Calculated properties

formula; space group; method; result
V2RhPd; P4/mmm, tetragonal; DFT-r2SCAN; product of resistivity and electron mean free path along the least favourable axis 11.8 ×10⁻¹⁶ Ω m²
Y2Rh5ZnB2; P4/mbm, tetragonal; DFT-r2SCAN; product of resistivity and electron mean free path along the least favourable axis 22.8 ×10⁻¹⁶ Ω m²
Y7Pt3; P6_3mc, hexagonal; DFT-r2SCAN; "product of resistivity and electron mean free path along the least favourable axis 40.8 ×10⁻¹⁶ Ω m²; spin polarization of the current 14 %"
Zr3IrGa5; P-62m, hexagonal; DFT-r2SCAN; product of resistivity and electron mean free path along the least favourable axis 33.0 ×10⁻¹⁶ Ω m²
Cu2Au4Zn3; C2/m, monoclinic; DFT-r2SCAN; product of resistivity and electron mean free path along the least favourable axis 11.7 ×10⁻¹⁶ Ω m²
Mg6Ag5In; Immm, orthorhombic; DFT-r2SCAN; product of resistivity and electron mean free path along the least favourable axis 13.8 ×10⁻¹⁶ Ω m²
Sr2IrZn7; P-4m2; DFT-r2SCAN; product of resistivity and electron mean free path along the least favourable axis 33.1 ×10⁻¹⁶ Ω m²
Y3Rh7P4; C2/m; DFT-r2SCAN; product of resistivity and electron mean free path along the least favourable axis 23.6 ×10⁻¹⁶ Ω m²